{"compound": "HfSiO4", "space_group": "I41/amd", "system": "F on O's site next to Ti on Hf's site, charge +1", "method": "DFT (r2SCAN)", "remark": "such values missed their lab check", "O 1s binding-energy shift from the defect-free crystal in the initial-state approximation (average of 2 atoms 3.4 Å from the defect center) [eV]": 0.48, "O 1s binding-energy shift from the defect-free crystal in the initial-state approximation (average of 2 atoms 3.8 Å from the defect center) [eV]": 0.31, "initial-state chemical shift of the silicon 2p binding energy for one atom 4.0 Å from the centre of the defect, referenced to the perfect lattice [eV]": 0.36, "initial-state chemical shift of the oxygen 1s binding energy for one atom 4.9 Å from the centre of the defect, referenced to the perfect lattice [eV]": 0.54}
{"compound": "HfZrO4", "space_group": "Pc", "system": "Ta on Hf's site next to a vacancy of Zr, polar orthorhombic phase, Hf and Zr in alternate (001) planes, charge -3", "method": "DFT (r2SCAN)", "remark": "such values missed their lab check", "initial-state chemical shift of the oxygen 1s binding energy for one atom 1.2 Å from the centre of the defect, referenced to the perfect lattice [eV]": -0.21, "initial-state chemical shift of the oxygen 1s binding energy for one atom 2.0 Å from the centre of the defect, referenced to the perfect lattice [eV]": -0.10, "initial-state chemical shift of the oxygen 1s binding energy for one atom 2.3 Å from the centre of the defect, referenced to the perfect lattice [eV]": -1.17, "initial-state O 1s ΔBE referenced to the defect-free host (1 atom, distance to defect center 2.7 Å, algebraic minimum over 2 nonequivalent sites at that distance) [eV]": -1.13, "initial-state O 1s core-level binding energy shift relative to the pristine crystal for an atom 2.7 Å from the defect center (higher value of 2 inequivalent site types at that distance) [eV]": -0.25, "initial-state chemical shift of the oxygen 1s binding energy for one atom 2.9 Å from the centre of the defect, referenced to the perfect lattice [eV]": -0.13}
{"compound": "monoclinic ZrO2", "space_group": "P21/c, No. 14", "system": "hafnium–oxygen complex (Hf_Zr–O_i), in the q = -2 charge state", "method": "DFT (r2SCAN)", "remark": "such values missed their lab check", "initial-state chemical shift of the oxygen 1s binding energy for one atom 4.2 Å from the centre of the defect, referenced to the perfect lattice [eV]": -0.58, "initial-state chemical shift of the oxygen 1s binding energy for one atom 5.4 Å from the centre of the defect, referenced to the perfect lattice [eV]": -0.45}
{"compound": "monoclinic HfO2", "space_group": "P21/c", "system": "S on O's site next to Sn on Hf's site, charge +2, on the O site with 3 Hf at 2.04 to 2.14 Å", "method": "DFT (r2SCAN)", "remark": "such values missed their lab check", "initial-state chemical shift of the oxygen 1s binding energy for one atom 4.5 Å from the centre of the defect, referenced to the perfect lattice [eV]": 0.70}
{"compound": "hexagonal La2O3", "space_group": "P-3m1, No. 164", "system": "zirconium–vacancy complex (Zr_La–V_O), charge state +1, at the O site with 6 La neighbors at 2.73 Å", "method": "DFT (r2SCAN)", "remark": "such values missed their lab check", "initial-state O 1s core-level binding energy shift relative to the pristine crystal for an atom 3.4 Å from the defect center (higher value of 2 inequivalent site types at that distance) [eV]": 0.36, "initial-state chemical shift of the oxygen 1s binding energy for one atom 3.6 Å from the centre of the defect, referenced to the perfect lattice [eV]": 0.11, "initial-state chemical shift of the oxygen 1s binding energy for one atom 4.2 Å from the centre of the defect, referenced to the perfect lattice [eV]": 0.10, "initial-state chemical shift of the oxygen 1s binding energy for one atom 4.3 Å from the centre of the defect, referenced to the perfect lattice [eV]": 0.08}